{"formula": "B segregated to the Σ3 (112)[1-10] coherent twin STGB in body-centred cubic Mo", "case": "solute coverage of 1.37 nm⁻²", "xc": "DFT (PBEsol)", "remark": "the same calculation in r2SCAN missed its lab check", "segregation energy from its most stable site in bulk Mo (negative if bound) (most stable site) [eV]": -1.29}